DFT results

At the PBE level, cubic LiCa$_4$B$_3$N$_6$ (space group Im-3m, #229) shows an E$_f$ of -1.1 eV per atom.
At the r2SCAN level, monoclinic ScHf$_3$Ni$_2$Si$_4$ (scandium hafnium nickel silicide) (space group Cm, #8) shows an E$_f$ of -0.9 eV per atom.
According to r²SCANh, monoclinic GdCdAlTiO$_6$ (space group Pc, #7) has an E$_f$ of -3.1 eV per atom.
According to PBE, monoclinic YSbO$_2$S (space group P2/c, #13) has an E$_f$ of -2.1 eV per atom.
According to r²SCAN+U, triclinic Mn$_2$CrO$_6$ (manganese chromium oxide) (space group P-1, #2) has an E$_f$ of -1.9 eV per atom.
At the r²SCAN+rVV10 level, monoclinic K$_2$Ag$_2$F$_9$ (potassium silver fluoride) (space group C2/m, #12) shows an E$_f$ of -1.8 eV per atom.
At the r2SCAN level, RbC2O4F (space group Pmc21) shows an E$_f$ of -1.7 eV per atom.
According to r2SCAN, monoclinic Hf$_4$NiSi$_4$ (hafnium nickel silicide) (space group C2/m, #12) has an E$_f$ of -0.9 eV per atom.
At the r2SCAN level, triclinic Zn$_2$P$_2$S$_6$ (zinc hexathiohypodiphosphate) (space group P-1, #2) shows an E$_f$ of -0.5 eV per atom.
According to r²SCAN+rVV10, Cs2AgBiI6 (space group I4/m) has an E$_f$ of -1.0 eV per atom.
At the r2SCAN level, rhombohedral intermetallic La$_2$Pd$_9$Ga$_8$ (space group R-3m, #166) shows an E$_f$ of -0.7 eV per atom.
According to r2SCAN, tetragonal AcSbS (space group P4/nmm, #129) has an E$_f$ of -1.9 eV per atom.